First-principles data

SrCuSn₆ (P4/mmm, tetragonal) | r2SCAN | mean ε2 over 800–2500 nm (interband only, no Drude term) 56